a-SiCN:H (39 at.% H, Si<sub>36</sub>N<sub>22</sub>C<sub>28</sub>H<sub>54</sub>), reaction Si-H + HF → Si-F + H2 of one molecule with one Si-H bond, average of 3 typical bonds by PBE0-D3(BJ) on r2SCAN+rVV10 geometries (remark: the same calculation in r2SCAN+rVV10 missed its lab check on reaction energies; the glass is a bond-switching model) → reaction energy (relative to the gas-phase molecule and pristine glass, by-product in the gas phase, negative if exothermic) -1.32 eV